Formula  System  Method  Remark  Result
gaseous CoCl2(NH3)  name: amminedichlorocobalt  ωB97M-V//ωB97X-D3(BJ)  not checked against measurements; an electronic state is unsure  anion VDE (anion is a weakly bound complex of fragments) 2.82 eV
gaseous MoO(OH)2  name: dihydroxooxomolybdenum  r²SCAN-D4//ωB97X-D3(BJ)  not checked against measurements  anion VDE 1.32 eV